Simulation summary

Mo2Ta in Fd-3m by MACE-MPA-0 (machine-learned potential) → lowest optical phonon at the zone centre (negative if imaginary) 104.9 cm⁻¹
Cs2MgP2Pb in P-4m2, same cell size and shape as Cs2MgCdP2 by N12-SX → calculated band gap 0.00 eV
Y4GeAsSe2 in P2/m by PET-OMat-S (machine-learned potential) → lowest optical phonon at the zone centre (negative if imaginary) 84.79 cm⁻¹
Cs2Hg2Te3 in C2/m, +4.5% shear strain between [100] and [010] by HSE03 → calculated band gap 0.71 eV
AlGaN2 in P3m1 by LAK → mean electron mass 0.25 m_e
Co5NbTi4 in P4/mmm, ε_biax = -0.8% in the (100) plane by PBEsol (remark: doubtful) → density of states within about 0.2 eV of the Fermi level 1.167 states/eV per atom, largest spin moment on one atom 0.397 μB, energy relative to the unstrained cell 1.450 meV/atom, spin polarisation near the Fermi level 12.72 %
CoHfMnPt in Pmmm, ε_biax = +1% in the (001) plane by optB86b-vdW → net moment 0.95 μB/atom
Hf2N2Se in P63/mmc, -1.6% biaxial strain in the (0001) plane by r2SCAN → volume 14.5 Å³/atom
NaLi2WF6 in R-3 by r2SCAN (remark: doubtful: the average over energy may be far from the value at the Fermi level itself, and can even change the other way) → density of states within about 0.2 eV of the Fermi level 1.618 states/eV per atom
H4CrO2Cl2 in C2/m, spins up-up-down by OFR2 → largest spin moment on one atom 3.665 μB, energy relative to the parallel start -12.48 meV per Cr atom
Cs2S4SrZn2 in C2/m by r2SCAN (remark: without LO-TO splitting) → top optical phonon 321 cm-1
BaInO3 in Pm-3m by LDA → volume 14.4 Å³/atom
Pt2FeNi2Si2 in C2/m, spins up-up-down by LDA (VWN) (remark: doubtful) → energy relative to the parallel start 19.40 meV per Fe atom
Ba9Ge4O in I4/m by r2SCAN → energy of formation -0.93 eV/atom
Ru5RhPt2 in P3m1, +0.75% uniaxial strain along [11-20] by PET-OMAD-S (machine-learned potential) → volume 13.8 Å³/atom
Ta2Cr in I4/mmm, +0.5% uniaxial strain along [110] by HSEsol+SOC → calculated band gap 0.00 eV
PtTi5 in Cmmm, +2% [010] uniaxial strain by r2SCAN → lattice constant a 4.364 Å, lattice constant b 14.04 Å, lattice constant c 3.243 Å, density 7.260 g/cm³, mean distance to the nearest neighbour 2.728 Å, shortest distance from Ti to its first shell of neighbours 2.718 Å
BiO7SbTe2 in C2/c by HSE06 → calculated band gap 3.38 eV
F6Fr2Pd in Fm-3m by r2SCAN → calculated band gap 2.65 eV
CoH5La in Immm by PBEsol+DMFT → largest lasting moment of a d shell in the paramagnet 0.222 μB, largest instantaneous moment of a d shell 1.312 μB, mass enhancement of the quasiparticles 1.517
TaPt2Pd in Pmmn, -1.6% biaxial strain in the (001) plane by PBEsol → volume 14.9 Å³/atom
Mg3Se2Sn2Te3 in C2/m by MACE-MPA-0 (machine-learned potential) → energy of formation -0.70 eV/atom
cubic scandium nitride by r2SCAN → density 4.270 g/cm³, mean distance to the nearest neighbour 2.255 Å, lattice constant a 4.510 Å, mean distance from the Sc site to its 6 nearest neighbours 2.255 Å; vs measured: density 4.2 g/cm³, a = 4.502 Å (rocksalt)
Al2C3Zr5 in R-3m by HSEsol → calculated band gap 0.00 eV